Simulation summary

formula & symmetry & method & result \\
\hline
Sr$_2$ZnGe$_2$O$_7$ melilite & - & r2SCAN & EFG V$_{zz}$ (Sr) -6.34 ×10²¹ V/m²; η of the EFG at Sr 0.12; Sr NQCC (absolute value) 46.8 MHz; highest pure quadrupole resonance frequency of strontium 7.79 MHz; EFG V$_{zz}$ (Zn) 2.10 ×10²¹ V/m²; η of the EFG at Zn 0.00 \\
K6MoP4 & P63mc & r²SCAN+rVV10 & EFG V$_{zz}$ (Mo) 0.51 ×10²¹ V/m²; η of the EFG at Mo 0.00; Mo NQCC (absolute value) 0.270 MHz; highest pure quadrupole resonance frequency of molybdenum 0.081 MHz \\
intermetallic SrCuSn$_6$ & P4/mmm, tetragonal & r2SCAN & EFG V$_{zz}$ (Sr) 3.45 ×10²¹ V/m²; η of the EFG at Sr 0.00; Sr NQCC (absolute value) 25.4 MHz; highest pure quadrupole resonance frequency of strontium 4.24 MHz; EFG V$_{zz}$ (Cu) -0.21 ×10²¹ V/m²; η of the EFG at Cu 0.00 \\
Pd6Zn & R-3m & r2SCAN & EFG V$_{zz}$ (Zn) -0.48 ×10²¹ V/m²; η of the EFG at Zn 0.00; Zn NQCC (absolute value) 1.41 MHz; highest pure quadrupole resonance frequency of zinc 0.424 MHz \\
Zr$_4$BiSbP$_2$ & P-6m2, hexagonal & r2SCAN & EFG V$_{zz}$ (Bi) -15.8 ×10²¹ V/m²; η of the EFG at Bi 0.00; Bi NQCC (absolute value) 161 MHz; highest pure quadrupole resonance frequency of bismuth 26.8 MHz; EFG V$_{zz}$ (Sb) -5.87 ×10²¹ V/m²; η of the EFG at Sb 0.00 \\
GaZr6N4 & Cmcm & r2SCAN & EFG V$_{zz}$ (Ga) 4.07 ×10²¹ V/m²; η of the EFG at Ga 0.05; Ga NQCC (absolute value) 16.8 MHz; highest pure quadrupole resonance frequency of gallium 8.41 MHz \\
strontium vanadium oxide (Sr$_2$VO$_4$) & P2$_1$/c, monoclinic & r²SCAN+U & EFG V$_{zz}$ (V) -4.92 ×10²¹ V/m²; η of the EFG at V 0.07; V NQCC (absolute value) 6.18 MHz; highest pure quadrupole resonance frequency of vanadium 1.32 MHz \\
Ba$_8$Sb$_3$PI$_4$ & R-3m, rhombohedral & r²SCAN+rVV10 & EFG V$_{zz}$ (Sb) 4.67 ×10²¹ V/m²; η of the EFG at Sb 0.46; Sb NQCC (absolute value) 61.3 MHz; highest pure quadrupole resonance frequency of antimony 17.7 MHz; EFG V$_{zz}$ (P) 1.28 ×10²¹ V/m²; η of the EFG at P 0.00 \\
La₄SiPTe₂ & P2/m & r²SCAN+rVV10 & EFG V$_{zz}$ (Si) 0.42 ×10²¹ V/m²; η of the EFG at Si 0.05; EFG V$_{zz}$ (P) 0.49 ×10²¹ V/m²; η of the EFG at P 0.80 \\
intermetallic CaLaMg$_4$ & Imm2, orthorhombic & r2SCAN & EFG V$_{zz}$ (Ca) -1.75 ×10²¹ V/m²; η of the EFG at Ca 0.11; Ca NQCC (absolute value) 1.73 MHz; highest pure quadrupole resonance frequency of calcium 0.371 MHz; EFG V$_{zz}$ (La) 6.23 ×10²¹ V/m²; η of the EFG at La 0.05 \\
lanthanum tin selenide (LaSnSe) & I4/mmm, tetragonal & r²SCAN+rVV10 & EFG V$_{zz}$ (La) 2.05 ×10²¹ V/m²; η of the EFG at La 0.00; La NQCC (absolute value) 10.2 MHz; highest pure quadrupole resonance frequency of lanthanum 2.19 MHz; EFG V$_{zz}$ (Sn) -21.8 ×10²¹ V/m²; η of the EFG at Sn 0.36 \\
potassium calcium palladium oxide (K$_3$Ca$_2$PdO$_6$) & C2/m, monoclinic & r2SCAN & EFG V$_{zz}$ (Ca) 3.44 ×10²¹ V/m²; η of the EFG at Ca 0.02; Ca NQCC (absolute value) 3.40 MHz; highest pure quadrupole resonance frequency of calcium 0.728 MHz \\
BaCaBe$_2$(BO$_3$)$_2$F$_2$ & P-3c1, trigonal & r2SCAN & EFG V$_{zz}$ (B) 2.66 ×10²¹ V/m²; η of the EFG at B 0.00; B NQCC (absolute value) 2.61 MHz; highest pure quadrupole resonance frequency of boron 1.31 MHz; EFG V$_{zz}$ (O) 6.27 ×10²¹ V/m²; η of the EFG at O 0.83 \\
barium strontium telluride (Ba$_2$SrTe$_3$) & P-3m1, trigonal & r²SCAN+rVV10 & EFG V$_{zz}$ (Ba) -0.74 ×10²¹ V/m²; η of the EFG at Ba 0.00; Ba NQCC (absolute value) 4.25 MHz; highest pure quadrupole resonance frequency of barium 2.12 MHz; EFG V$_{zz}$ (Sr) 0.69 ×10²¹ V/m²; η of the EFG at Sr 0.00 \\
Hf2V2GeSi & P4mm & r2SCAN & EFG V$_{zz}$ (V) 0.71 ×10²¹ V/m²; η of the EFG at V 0.58; V NQCC (absolute value) 0.891 MHz; highest pure quadrupole resonance frequency of vanadium 0.184 MHz; EFG V$_{zz}$ (Ge) -0.16 ×10²¹ V/m²; η of the EFG at Ge 0.00 \\
C$_{15}$H$_{18}$Cl$_2$S$_2$ & C2/c, monoclinic & r²SCAN+rVV10 & EFG V$_{zz}$ (S) 15.5 ×10²¹ V/m²; η of the EFG at S 0.52; S NQCC (absolute value) 26.1 MHz; highest pure quadrupole resonance frequency of sulfur 13.6 MHz; EFG V$_{zz}$ (Cl) 33.4 ×10²¹ V/m²; η of the EFG at Cl 0.02 \\
intermetallic Cr$_2$Co$_5$Ni$_4$ & C2/m, monoclinic & r2SCAN & EFG V$_{zz}$ (Cr) -1.07 ×10²¹ V/m²; η of the EFG at Cr 0.32; Cr NQCC (absolute value) 3.86 MHz; highest pure quadrupole resonance frequency of chromium 1.96 MHz \\
HgGa$_2$TeSe$_3$ & P1, triclinic & r²SCAN+rVV10 & EFG V$_{zz}$ (Te) -23.8 ×10²¹ V/m²; η of the EFG at Te 0.40 \\
intermetallic ZrPt$_{12}$In$_3$ & P4/mmm, tetragonal & r2SCAN & EFG V$_{zz}$ (Zr) -0.62 ×10²¹ V/m²; η of the EFG at Zr 0.00; Zr NQCC (absolute value) 2.64 MHz; highest pure quadrupole resonance frequency of zirconium 0.792 MHz \\
intermetallic RhPd$_2$Sn$_2$ & Cmc2$_1$, orthorhombic & r2SCAN & EFG V$_{zz}$ (Rh) -1.93 ×10²¹ V/m²; η of the EFG at Rh 0.61 \\
rubidium gallium bromide (RbGa$_3$Br$_8$) & C2/m, monoclinic & r²SCAN+rVV10 & EFG V$_{zz}$ (Rb) -3.86 ×10²¹ V/m²; η of the EFG at Rb 0.81; Rb NQCC (absolute value) 12.5 MHz; highest pure quadrupole resonance frequency of rubidium 6.89 MHz \\
CaNi3RhC & P6/mmm & r2SCAN & EFG V$_{zz}$ (C) -0.26 ×10²¹ V/m²; η of the EFG at C 0.00 \\
intermetallic Ca$_3$Al$_2$Sn$_2$ & Immm, orthorhombic & r2SCAN & EFG V$_{zz}$ (Al) -1.64 ×10²¹ V/m²; η of the EFG at Al 0.26; Al NQCC (absolute value) 5.83 MHz; highest pure quadrupole resonance frequency of aluminum 1.73 MHz; EFG V$_{zz}$ (Sn) -3.38 ×10²¹ V/m²; η of the EFG at Sn 0.00 \\
intermetallic PdAgSn & P4/nmm, tetragonal & r2SCAN & EFG V$_{zz}$ (Pd) -1.65 ×10²¹ V/m²; η of the EFG at Pd 0.00; Pd NQCC (absolute value) 26.4 MHz; highest pure quadrupole resonance frequency of palladium 7.92 MHz; EFG V$_{zz}$ (Ag) -4.51 ×10²¹ V/m²; η of the EFG at Ag 0.00 \\